| Compound | Space group | Theory | Result |
|---|---|---|---|
| triclinic C$_{30}$H$_{32}$N$_2$O$_2$S$_2$Si$_2$ | P-1 | r2SCAN+rVV10 | hole mass (at 32° from [1−10]) 4.2 m_e; hole mass (at 23° from [110]) 12 m_e; hole mass (at 16° from c) 35 m_e |
| TlNd(SeO4)2 | C2/m | r2SCAN meta-GGA | hole mass (at 19° from [10−1]) 1.6 m_e; hole mass (along b) 3.2 m_e; hole mass (at 16° from [101]) 6.1 m_e |
| monoclinic C$_{11}$H$_{12}$F$_2$N$_4$O$_3$ | P2$_1$ | r2SCAN+rVV10 | hole mass (along b) 3.9 m_e; hole mass (along a) 7.6 m_e |
| C5H6ClN3 | P21/c | r2SCAN+rVV10 | hole mass (along b) 4.8 m_e; hole mass (at 3° from the normal to the bc plane) 6.4 m_e; hole mass (at 3° from c) 16 m_e |
| triclinic F6 In1 Li2 V1 | P1 | r2SCAN+U | hole mass (at 6° from [1−10]) 5.2 m_e; hole mass (at 9° from [111]) 8.8 m_e; hole mass (at 13° from the normal to the ab plane) 15 m_e |
| monoclinic Ba1 Cl1 Mo1 O4 | C2/m | r2SCAN+rVV10 | hole mass (along b) 1.3 m_e; hole mass (at 2° from c) 3.1 m_e; hole mass (at 2° from the normal to the bc plane) 23 m_e |
| monoclinic P2 Rb2 S7 Y1 | C2 | r2SCAN+rVV10 | hole mass (along b) 0.79 m_e; hole mass (at 27° from [101]) 1.8 m_e; hole mass (at 16° from [10−1]) 3.2 m_e |
| Cs4HoY3Se8 | R-3m | r2SCAN+rVV10 | hole mass (in the ab plane) 0.53 m_e; hole mass (along c) 3.9 m_e |
| Mn3Sn(PO4)6 | P1 | r2SCAN+U | hole mass (along [101]) 18 m_e; hole mass (at 17° from the normal to the ac plane) 38 m_e |
| monoclinic Br2 I2 K2 Mn1 | C2/m | r2SCAN+U+rVV10 | hole mass (along c) 0.60 m_e; hole mass (along b) 1.1 m_e |
| rhombohedral F3 O3 Ru2 | R-3 | r2SCAN meta-GGA | hole mass (in the ab plane) 3.6 m_e; hole mass (along c) 3.8 m_e |
| rhombohedral As1 La1 S1 Sr1 | R3m | r2SCAN+rVV10 | hole mass (in the ab plane) 0.81 m_e; hole mass (along c) 1.1 m_e |